Calculated properties

Q: What does r²SCAN+rVV10 give for a rearranged form of bare C54-TiSi2(001), after adsorbing 23.0 O per nm² (1.57 nm² cell) (remark: a rebuilt layer, which a real surface needn't reach; from a provisional projection)?
A: The average ICOHP per intact Si–Ti backbond prior to modification, for raised surface Si coordinated to 4 added O is -1.65 eV and the post-modification average ICOHP of the intact back-bonds to Ti from a raised surface Si coordinated to 4 added O is -0.47 eV.

Q: What does r²SCAN+rVV10 give for initially bare anatase TiO2(001), after adsorbing 10.9 HF per nm² (1.28 nm² cell) (remark: a rebuilt layer, which a real surface needn't reach; from a provisional projection; the starting surface has a lower form)?
A: The initial mean ICOHP of intact O–Ti backbonds, surface O later bonded to 2 added H is -5.30 eV and the ⟨ICOHP⟩ of intact O–Ti backbonds, after modification, surface O with 2 added H is -4.35 eV.